Simulation summary

pristine monoclinic HfO2(-111), one impact of a neutral 15 eV Ar atom, incident along the normal, on a line that passes 0.80 Å from O 1.2 Å below the top and 1.59 Å from Hf 1.2 Å below the top, slab at 0 K | r2SCAN molecular dynamics (remark: the total energy wasn't well conserved; one trajectory, not a mean) | largest kinetic energy acquired by a recoiling O atom of the target: 4.10 eV | largest kinetic energy acquired by a recoiling Hf atom of the target: 2.04 eV